We ran DFT (PBEsol) on ZnSnP2 in P-4m2 (-1% biaxial strain in the (001) plane) and found that its energy relative to the unstrained structure is 1.660 meV atom⁻¹ and its average in-plane stress (σxx + σyy)/2 (tensile > 0) is -1.139 GPa. When full-Heusler AlCo2Mn (+1.6% (001) biaxial strain) is calculated with r2SCAN meta-GGA, the mean atomic volume is 12 Å³ per atom.